DFT results

NiAs-type TiSe (P63/mmc), Pd substituting for Ti, 1 in 18 | AM05 | density of states within about 0.4 eV of the Fermi level: 0.762 states/eV per atom
ordered YSe0.75S0.25 (Pm-3m), neutral sulfur vacancy, 32-atom host supercell | vdW-DF-cx | density of states within about 0.4 eV of the Fermi level: 0.498 states/eV per atom
Ba2SrTaO6 (C2/m) | HSE | density of states within about 0.2 eV of the Fermi level: 0.744 states/eV per atom
hafnium trisulfide (HfS3) (P21/m), ruthenium at the sulfur position (site 2 of 3), dopant: Ru, 8.33% | GGA-PBEsol (remark: doubtful: the run may have ended in a false, metastable or unconverged electronic or spin state) | net spin moment of the cell: 0.000 μB | largest spin moment on one atom: 0.000 μB
Ni3Pt4Co2 (C2/m) | GGA-PBEsol (remark: without LO-TO splitting) | top optical phonon: 272 cm-1
CuAuSi2 (P2/m) | HSE | density of states within about 0.4 eV of the Fermi level: 0.119 states/eV per atom
HfZn2O4 (Pbam), (010) face, 9.6 Å thick film | SevenNet-0 (machine-learned potential) | surface energy: 0.4 J/m2
ScSrP (P4/nmm), (100) face, 10.4 Å thick film | HSE (remark: doubtful: it includes the strain energy of another functional's geometry) | surface energy: 0.8 J/m2
Al3Pd7 (C2/m), (110) face, 11.6 Å thick film | HSE | density of states within about 0.2 eV of the Fermi level: 0.248 states/eV per atom
Al3Ga5TeSe7 (P3m1) | HSE12s | theoretical widest gap near the Fermi level: 1.113 eV | theoretical gap between filled and empty levels: 1.113 eV
Ga2CuAgSe4 (Amm2) | GGA-PBEsol | energy of formation: -0.4 eV/atom
AlNiRhY2 (Imm2), (100) face, 8.2 Å thick film | DFT-LDA | density of states within about 0.2 eV of the Fermi level: 0.887 states/eV per atom